First-principles data

According to HSE06-D3(BJ)//r2SCAN+rVV10, the reaction Al-N-H* + BCl3 → Al-N-BCl2* + HCl (next cycle's ligand exchange; following N-H* + AlMe3 → N-AlMe2* + CH4 and then N-AlMe2* + NH3 → N-AlMe(NH2)* + CH4 and then N-AlMe(NH2)* + NH3 → N-Al(NH2)2* + CH4; the grafted Al is bonded to one N and two NH2 of the surface) on β-Si₃N₄(0001) surface with 6.0 NH₂/nm² and 6.0 NH/nm² (1.50 nm² supercell) has a theoretical thin-slab Eg including surface states prior to reaction of 4.17 eV, a slab HOMO energy vs. vacuum before reaction of -5.02 eV, a lowest unoccupied orbital energy of the unreacted slab on the vacuum scale of -0.85 eV, a theoretical E_LUMO − E_HOMO of the thin slab in the TS configuration (surface states counted) of 4.82 eV, a theoretical band gap of the thin slab after the reaction step (surface states included, any gas-phase product removed) of 4.49 eV and a highest occupied orbital energy E_HOMO of the reacted slab (vacuum level at zero, any gaseous product desorbed) of -5.87 eV. At the HSE06-D3(BJ)//r2SCAN+rVV10 level, the reaction Ga-O-H* + InMe3 → Ga-O-InMe2* + CH4 (next cycle's ligand exchange; following O-H* + GaMe3 → O-GaMe2* + CH4 and then O-GaMe2* + H2O → O-GaMe(OH)* + CH4 and then O-GaMe(OH)* + H2O → O-Ga(OH)2* + CH4; the grafted Ga is bonded to one O and one OH of the surface) on α-cristobalite SiO₂(101) with a single-silanol surface concentration of 4.9 × 10¹⁴ cm⁻² (1.63 nm² supercell) (remark: the reference surface relaxed to a lower form; the starting fragment isn't quite the equation's) shows a theoretical thin-slab Eg including surface states prior to reaction of 7.13 eV, a slab HOMO energy vs. vacuum before reaction of -8.66 eV, a lowest unoccupied orbital energy of the unreacted slab on the vacuum scale of -1.54 eV, a theoretical E_LUMO − E_HOMO of the thin slab in the TS configuration (surface states counted) of 5.67 eV, a theoretical band gap of the thin slab after the reaction step (surface states included, any gas-phase product removed) of 5.84 eV and a highest occupied orbital energy E_HOMO of the reacted slab (vacuum level at zero, any gaseous product desorbed) of -7.13 eV.